GGA-PBE run on rhodium dioxide (RhO2) (P4_2/mnm), neutral vacant rhodium site (Va(Rh)), 24-atom host supercell, O-rich regime (remark: doubtful: it includes the strain energy of another functional's geometry) finished: E_form = 2.16 eV
PET-MAD-S 1.6 (machine-learned potential) run on 6R-tantalum disulfide, neutral vacant sulfur site (Va(S)) (site 1 of 4), 24-atom host supercell, Ta-rich regime (remark: doubtful: it includes the strain energy of another functional's geometry) finished: E_form = 1.52 eV
r2SCAN+D4 run on BiIn2 (P6_3/mmc), neutral vacant bismuth site (Va(Bi)), 36-atom host supercell, In-rich regime (remark: doubtful: it includes the strain energy of another functional's geometry) finished: E_form = 0.61 eV
GGA-PBEsol run on AlAs7In6 (I-4m2), neutral arsenic self-interstitial (As(i)), 28-site supercell, all Δμ = 0 relative to the elemental phases finished: E_form = 2.46 eV
GGA-PBE run on Ge3Si2Sn (P3m1), neutral vacant germanium site (Va(Ge)) (next to 1 Si and 3 Sn), 24-site supercell, all Δμ = 0 relative to the elemental phases (remark: doubtful: it includes the strain energy of another functional's geometry) finished: E_form = 0.67 eV
PET-OMat-S (machine-learned potential) run on GdB6 (Pm-3m), neutral B vacancy, 28-atom cell, B-rich finished: E_form = 2.97 eV
GGA-PBE run on InScZnO4 (R3m), neutral O vacancy (next to 3 In and 1 Zn), 28-atom cell, from the pure elements (remark: doubtful: it includes the strain energy of another functional's geometry) finished: E_form = 3.79 eV
GGA-PBEsol run on ordered Si0.5Ge0.5 (P3m1), neutral germanium self-interstitial (Ge(i)), 32-atom host supercell, Ge-rich regime finished: E_form = 3.07 eV
LDA run on O6Pb2SnTi (Amm2), neutral vacant oxygen site (Va(O)) (next to 2 Ti), 30-site supercell, all Δμ = 0 relative to the elemental phases finished: E_form = 4.93 eV
SCAN run on Al2Cu (P-3m1), neutral hydrogen interstitial (H(i)), Al-rich limit, 27-atom supercell under +2% (0001) biaxial strain ({111} of the parent cubic lattice) (remark: doubtful: it includes the strain energy of another functional's geometry) finished: E_form = 0.58 eV
GGA-PBE run on As2CoMnNa2 (P-4m2), neutral nitrogen interstitial (N(i)), 24-site supercell, all Δμ = 0 relative to the elemental phases (remark: doubtful) finished: E_form = 1.21 eV
GGA-PBEsol run on AlGa3N4 (P3m1), neutral Ga vacancy (site 2 of 3), 32-atom cell, from the pure elements finished: E_form = 7.41 eV
PBE+D3(BJ) run on ordered GaTe0.5Se0.5 (P3m1), neutral vacant selenium site (Va(Se)) (site 2 of 2), 32-site supercell, all Δμ = 0 relative to the elemental phases (remark: doubtful) finished: E_form = 3.10 eV
r2SCAN+D3(BJ)-ATM run on cesium iodate (CsIO3) (R3m), neutral oxygen self-interstitial (O(i)), 35-site supercell, all Δμ = 0 relative to the elemental phases (remark: doubtful: it includes the strain energy of another functional's geometry) finished: E_form = 1.62 eV
GGA-PBE run on ordered Sc0.8In0.2N (C2/m), neutral oxygen interstitial (O(i)), 30-site supercell, all Δμ = 0 relative to the elemental phases finished: E_form = 0.84 eV
r²SCAN run on AlAsIn4P4 (Cm), neutral antisite aluminum on the indium sublattice (Al(In)) (site 3 of 4), 30-site supercell, all Δμ = 0 relative to the elemental phases finished: E_form = -0.63 eV
LAK run on silica (SiO2) (P-1), neutral oxygen self-interstitial (O(i)), 36-atom host supercell, O-rich regime (remark: doubtful: it includes the strain energy of another functional's geometry) finished: E_form = 2.11 eV
r²SCAN run on MgPb3Se4 (R-3m), neutral lead self-interstitial (Pb(i)), 32-site supercell, all Δμ = 0 relative to the elemental phases finished: E_form = 3.20 eV
r2SCAN+D3(BJ) run on Al2AsIn2P3 (Pm), neutral antisite phosphorus on the arsenic sublattice (P(As)), 32-site supercell, all Δμ = 0 relative to the elemental phases (remark: doubtful: it includes the strain energy of another functional's geometry) finished: E_form = -0.19 eV
GGA-PBEsol run on ZrZn2Ga (P4/mmm), neutral Ga vacancy, 32-atom cell, from the pure elements (remark: doubtful) finished: E_form = 2.73 eV
MACE-MPA-0 (machine-learned potential) run on C2SiTi (R3m), neutral vacant carbon site (Va(C)) (next to 1 Si and 3 Ti), 28-site supercell, all Δμ = 0 relative to the elemental phases finished: E_form = 0.56 eV
RPBE run on 1T-lithium titanium disulfide, neutral vacant sulfur site (Va(S)), 36-site supercell, all Δμ = 0 relative to the elemental phases (remark: doubtful: it includes the strain energy of another functional's geometry) finished: E_form = 3.25 eV
LAK run on HfSSe (P2/m), neutral Hf interstitial, 24-atom cell, from the pure elements (remark: doubtful: it includes the strain energy of another functional's geometry) finished: E_form = 0.23 eV
PBE+D3(BJ) run on ordered MoS0.5Se1.5 (P3m1), neutral vacant molybdenum site (Va(Mo)) (next to 6 Se), 24-site supercell, all Δμ = 0 relative to the elemental phases finished: E_form = 5.19 eV
r2SCAN+D3(BJ) run on ordered AlP0.5As0.5 (R3m), neutral antisite aluminum on the phosphorus sublattice (Al(P)), +4.5% biaxial strain in the (0001) plane (cubic {111}), 28-atom supercell, referenced to the pure elements (remark: doubtful: it includes the strain energy of another functional's geometry) finished: E_form = 3.86 eV
MACE-MPA-0 (machine-learned potential) run on MoSe2TaTe2 (P-6m2), neutral antisite molybdenum on the tellurium sublattice (Mo(Te)), 24-site supercell, all Δμ = 0 relative to the elemental phases (remark: doubtful: it includes the strain energy of another functional's geometry) finished: E_form = 2.80 eV
GGA-PBE run on strontium disilicide (SrSi2) (R-3m), neutral vacant silicon site (Va(Si)), 36-atom host supercell, Si-rich regime (remark: doubtful: it includes the strain energy of another functional's geometry) finished: E_form = 2.44 eV
GGA-PBE run on MoSi6W2 (Fmmm), neutral vacant tungsten site (Va(W)), 27-site supercell, all Δμ = 0 relative to the elemental phases finished: E_form = 3.26 eV
PBE+D3 run on In2NS (R-3m), neutral antisite sulfur on the nitrogen sublattice (S(N)), 28-site supercell, all Δμ = 0 relative to the elemental phases (remark: doubtful: it includes the strain energy of another functional's geometry) finished: E_form = -1.22 eV
GGA-PBEsol run on ordered MgS0.25Se0.75 (Pm), neutral vacant sulfur site (Va(S)), 32-site supercell, all Δμ = 0 relative to the elemental phases finished: E_form = 4.20 eV
PET-OMat-S+D3(BJ) (machine-learned potential) run on GaAlN2 (P3m1), neutral N vacancy (next to 3 Al and 1 Ga), 32-atom cell, from the pure elements finished: E_form = 4.42 eV
GGA-PBE run on AgCu2Pd (P4/mmm), neutral vacant copper site (Va(Cu)), 32-site supercell, all Δμ = 0 relative to the elemental phases (remark: doubtful: it includes the strain energy of another functional's geometry) finished: E_form = 0.64 eV